Calculated properties

compound & symmetry & method & result \\
\hline
Pb2SnS2Cl2 & C2/m & r2SCAN+rVV10 & effective mass of electrons along the crystallographic b axis 0.30 m0; effective electron mass at 12° to the [10−1] direction 0.45 m0; effective electron mass at 25° to the [101] direction 0.90 m0 \\
Tl4ErY3S8 & R-3m & r2SCAN+rVV10 & electron mass m* in the basal (ab) plane 1.1 m0; electron effective mass m_e* along the c direction 0.67 m0 \\
Hg4SiSe6 & Cc & r2SCAN+rVV10 & effective electron mass at 11° to the [10−1] direction 0.070 m0; electron effective mass perpendicular to that direction 0.11 m0 \\
Ag2Sc2NpS6 & C2/m & r²SCAN & effective mass of electrons along the crystallographic b axis 2.8 m0; CB effective mass m_e* at 2° from the a* direction 7.4 m0; m_e* at 2° from c 14 m0 \\
chalcopyrite ZnGeSb2 & - & r2SCAN+rVV10 & electron mass m* in the basal (ab) plane 0.077 m0; electron effective mass m_e* along the c direction 0.067 m0 \\
Ca2SiSe4 & P21/m & r2SCAN+rVV10 & m_e* at 3° from c 0.34 m0; CB effective mass m_e* at 3° from the a* direction 0.93 m0; effective mass of electrons along the crystallographic b axis 1.0 m0 \\
Rb3Mg2PuCl9 & P-3m1 & r2SCAN+rVV10 & electron mass m* in the basal (ab) plane 0.41 m0; electron effective mass m_e* along the c direction 0.34 m0 \\
CsInCl4 & I41/a & r2SCAN+rVV10 & electron mass m* in the basal (ab) plane 0.67 m0; electron effective mass m_e* along the c direction 0.71 m0 \\
C5H5CdCl3N4 & P21/c & r2SCAN+rVV10 & effective mass of electrons at an angle of 5° to the normal of the ab plane 3.7 m0; effective mass of electrons along the crystallographic b axis 4.9 m0; effective mass m_n* for electrons 5° away from the a axis 11 m0 \\
YBi3V4O16 & C222 & r²SCAN & electron mass parallel to the a-axis 0.83 m0; effective mass of electrons along the crystallographic b axis 6.9 m0 \\
Na2S3 & C2/c & r²SCAN & conduction-band effective mass along the [101] axis 0.37 m0; effective mass of electrons along the crystallographic b axis 3.4 m0; effective electron mass at 6° to the [10−1] direction 23 m0 \\
NaGaHfCl6 & P-31c & r2SCAN+rVV10 & electron mass m* in the basal (ab) plane 1.3 m0; electron effective mass m_e* along the c direction 1.0 m0 \\
K2NiAs2 & Cmcm & r2SCAN+rVV10 & electron mass parallel to the a-axis 0.12 m0; electron effective mass m_e* along the c direction 0.87 m0; effective mass of electrons along the crystallographic b axis 24 m0 \\
copper bismuthate & I4/mmm & r²SCAN & electron mass m* in the basal (ab) plane 0.53 m0 \\
Fr4HBr3 & Cmmm & r2SCAN+rVV10 & electron effective mass m_e* along the c direction 0.59 m0; electron mass parallel to the a-axis 1.1 m0; effective mass of electrons along the crystallographic b axis 1.2 m0 \\
Cs2NaZrI6 & C2/m & r2SCAN+rVV10 & effective mass of electrons along the crystallographic b axis 0.81 m0; effective mass of electrons at an angle of 18° to the normal of the ab plane 11 m0; effective mass m_n* for electrons 18° away from the a axis 38 m0 \\
beta-strontium monouranate & - & r²SCAN & electron effective mass m_e* along the c direction 12 m0 \\
PbFeBr5 & C2/c & r2SCAN+U+rVV10 & effective mass m_n* for electrons 2° away from the a axis 11 m0; effective mass of electrons along the crystallographic b axis 16 m0; effective mass of electrons at an angle of 2° to the normal of the ab plane 48 m0 \\
BiGaCr2S6 & P21/m & r²SCAN & effective mass of electrons along the crystallographic b axis 1.5 m0; electron mass parallel to the a-axis 6.3 m0; out-of-plane (⊥ ab) electron effective mass m* 25 m0 \\
RbLi6BiO6 & R-3m & r²SCAN & electron mass m* in the basal (ab) plane 0.50 m0; electron effective mass m_e* along the c direction 0.65 m0 \\
C20H22CdN8O6 & P-1 & r2SCAN+rVV10 & effective electron mass at 26° to the [110] direction 3.6 m0; effective electron mass at 23° to the [1−10] direction 5.5 m0; m_e* at 6° from c 18 m0 \\
Ba3NdRu2O9 & P63/m & r²SCAN & electron mass m* in the basal (ab) plane 2.2 m0; electron effective mass m_e* along the c direction 1.4 m0 \\
DySBr & Pmmn & r2SCAN+rVV10 & electron mass parallel to the a-axis 0.43 m0; electron effective mass m_e* along the c direction 0.84 m0; effective mass of electrons along the crystallographic b axis 1.8 m0 \\
PbCdMn2Br8 & P2/m & r2SCAN+U+rVV10 & CB effective mass m_e* at 14° from the a* direction 0.60 m0; effective mass of electrons along the crystallographic b axis 0.88 m0; m_e* at 14° from c 1.1 m0 \\